Computed values

Task: estimate the optB88-vdW result for the (11-20) Ir3Sn2Ti2 surface (R3m, No. 160) (t_film = 8.8 Å).
Answer: work function φ 4.52 eV

Task: estimate the r2SCAN result for Au2Sn2Sr (P21/m, No. 11).
Answer: atomic volume 25.2 Å^3/atom

Task: estimate the PBEsol result for the (11-20) BaNi3 surface (R-3m, No. 166) (t_film = 10.2 Å).
Answer: E_surf 1.33 J m-2

Task: estimate the HSE06 result for a neutral Ag vacancy defect (site 1 of 2) in Ag2AlMnS4 (I-4, No. 82) (cell size N_atoms = 32).
Answer: spin polarization near the Fermi level 97.29 %, net μ_spin per cell 15 μ_B and max. atomic spin moment ms 4.248 μ_B

Task: estimate the PBEsol result for neutral interstitial Ti in Cl6LiRb2Ti (P-3m1, No. 164) (cell size N_atoms = 30).
Answer: net μ_spin per cell 5 μ_B and max. atomic spin moment ms 1.208 μ_B

Task: estimate the PBEsol result for MgRh4Sc (F-43m, No. 216).
Answer: D(E) averaged from about 0.4 eV below to about 0.4 eV above EF 0.861 states/eV per atom

Q: What does HSE06 give for a neutral Te-on-W antisite (12-fold site) in a sheet of STeW (cell size N_atoms = 36)?
A: The vertical height h between the lowest and highest atoms is 3.774 angstrom and the maximum host-atom displacement is 0.246 angstrom.

Q: What does LDA give for CGe2Si7 (Cm, No. 8)?
A: The D(E) averaged from about 0.4 eV below to about 0.4 eV above EF is 0.056 states/eV per atom.

Q: What does SevenNet-0 (machine-learned potential) give for Ga2Pt3Sr (P6/mmm, No. 191)?
A: The elastic stiffness c44 is 35.11 GPa, the Hill-averaged Poisson ratio is 0.386, the vL (polycrystal) is 3.843 km/s, the isotropic aggregate VS is 1.657 km/s and the Debye temperature (elastic) is 209.1 K.

Q: What does r2SCAN give for the (110) TaTiW2 surface (F-43m, No. 216) (t_film = 11.2 Å)?
A: The work function φ is 4.72 eV.

Task: estimate the PBEsol result for a neutral C vacancy (site 1 of 2) in NbC (P63/mmc) (48-atom cell).
Answer: D(E) averaged from about 0.4 eV below to about 0.4 eV above EF 0.400 states/eV per atom

Task: estimate the HSE06 result for a P substitutional on Se (site 1 of 3) in ordered Cd0.5Hg0.5Se0.5Te0.5 (P3m1, No. 156) (1 in every 9 substituted).
Answer: substitution energy 1.72 eV